First-principles data

Calculations on Ag2BeSnTe4 (space group I-42m) with r²SCAN+rVV10 yield a rms displacement along one axis at 0 K (Ag) of 0.053 Å, a rms displacement along one axis at 0 K (Be) of 0.075 Å, a rms displacement along one axis at 0 K (Sn) of 0.041 Å and a rms displacement along one axis at 0 K (Te) of 0.042 Å.